Crystal; Space group; Case; Method; Remark; Result; experiment
CdPbSn2Be2Se6; Pm; -; GGA-PBEsol; -; energy of mixing from PbSnBeSe3 and CdSnBeSe3 in the P21/m structure 7.224 meV/atom; -
C54 titanium disilicide; Fddd, No. 70; Pd_Si defect, sublattice concentration 1/24; HSE03; -; density of states within about 0.4 eV of the Fermi level 0.367 states/eV per atom; -
Rh2PdSb; I4/mmm; Ni substituting for Rh, 1 in 16; PET-OMat-S (machine-learned potential); -; substitution energy 0.17 eV; -
Hf2Te3; P2_1/m, No. 11; (100) face, 13.9 Å thick film; HSE; doubtful; computed band gap 0.22 eV; -
CaThBr6; Pmma, No. 51; -; r2SCAN+D3(BJ); -; formation energy -2.28 eV per atom; -
HfZr3Sb2As2; P3m1, No. 156; V_Zr× defect (site 3 of 3), 32-atom supercell; BEEF-vdW; -; density of states within about 0.4 eV of the Fermi level 0.456 states/eV per atom; -
Sr2AlNbO6; Fm-3m; As substituting for Nb, 1 in 4; HISS; -; "computed widest gap near the Fermi level 5.466 eV; computed gap between filled and empty levels 5.466 eV"; -
α-quartz GeO2; P3121; V substituting for Ge, 1 in 9; mBEEF; doubtful; computed widest gap near the Fermi level 3.007 eV; undoped GeO2 (hexagonal, quartz type, P3121): band gap 6.6 eV
WMo2S5Te; P3m1, No. 156; As_Te defect, sublattice concentration 1/7; r²SCAN; doubtful: it includes the strain energy of another functional's geometry; substitution energy 0.14 eV; -
ScZrCoSi2; C2/m, No. 12; (001) face, 8.2 Å thick film; GGA-PBEsol; -; density of states within about 0.2 eV of the Fermi level 1.002 states/eV per atom; -
TaWCN; P-6m2, No. 187; (11-20) face, 5.8 Å thick film; GGA-PBEsol; -; work function 4.57 eV; -
Ca4In2O; I41/amd; -; r²SCAN; -; "lattice constant a 4.918 Å; lattice constant c 27.66 Å; density 4.031 g/cm³; mean distance to the nearest neighbour 2.633 Å; shortest distance between two atoms 2.343 Å"; -